DFT results

HSE06 run on SiO2 on Si(001) (model 2), Si dangling bond (backed by three Si, a centre of the Pb family) near the interface, 1.2 Å into the Si from interface 2, total charge 0, reaction: Si-H + NH3 → Si-NH2 + H2 (remark: one path at one site in one model; the bonds that change differ from those named; not checked against measurements) finished: relative energy of the initial configuration (zero: neutral passivated defect alone + gaseous NH3) = 0.22 eV, energy at the top of the reaction barrier, taking the isolated uncharged passivated site plus NH3 in vacuum as zero = 2.19 eV
HISS run on near-interface Si dangling bond with three O back-bonds at SiO2/Si-strained Si0.75Ge0.25(110), 4.3 Å into the amorphous SiO2 from interface 2, total charge 0, reaction: Si-H + NH3 → Si-NH2 + H2 (remark: one path at one site in one model; an end point may not be fully relaxed; may include a change elsewhere in the stack; the path dips below its start; the reactants have a lower arrangement; not checked against measurements) finished: relative energy of the initial configuration (zero: neutral passivated defect alone + gaseous NH3) = 0.73 eV
r2SCAN+rVV10 run on a C dangling bond (backed by three C, a C on a Si site of the top layer) near the interface of SiO2 on the polar faces of 4H-SiC (model 4), 0.9 Å into the 4H-SiC from interface 1, the Si face, (0001), of 4H-SiC against SiO2, total charge 0, reaction: C-H + NH3 → C-NH2 + H2 (remark: one path at one site in one model; the bonds that change differ from those named; not checked against measurements) finished: relative energy of the initial configuration (zero: neutral passivated defect alone + gaseous NH3) = 0.00 eV, energy at the top of the reaction barrier, taking the isolated uncharged passivated site plus NH3 in vacuum as zero = 3.79 eV, EFS relative to isolated neutral passivated site + NH3(g) = 0.89 eV
HISS run on Ga DB backed by three N atoms near the interface of SiO2 with the polar faces of Al0.25Ga0.75N, 0.6 Å into the Al0.25Ga0.75N from interface 1, the metal face, (0001), of Al0.25Ga0.75N against SiO2, total charge 0, reaction: among the atoms of Ga-H + NH3, a step that breaks Ga-H, Ga-O and N-H and forms Al-N, Al-H, Ga-O and H-H (remark: one path at one site in one model; the H2 is bound to the site; not checked against measurements) finished: relative energy of the initial configuration (zero: neutral passivated defect alone + gaseous NH3) = -1.87 eV, EFS relative to isolated neutral passivated site + NH3(g) = -0.48 eV